formula & symmetry & theory & remark & ΔE$_{mix}$ vs. Pm In$_{6}$PAs$_{5}$ and Pm Al$_{6}$PAs$_{5}$ [meV atom⁻¹] \\
\hline
Al$_{5}$InPAs$_{5}$ & Pm & SCAN & doubtful: it includes the strain energy of another functional's geometry & 11.93 \\